First-principles data

DFT (r2SCAN) run on cubic CoSi2 (Fm-3m), Rh substituting for Si (Rh_Si) (remark: not checked against measurements) finished: formation energy relative to the most stable Rh site in the extreme Co-rich limit, where a native defect has zero formation energy = 1.26 eV, formation energy relative to the most stable Rh site in the extreme Si-rich limit, where a native defect has zero formation energy = 2.67 eV, E_f − E_f,min for Rh sites at mid-range chemical potentials = 1.96 eV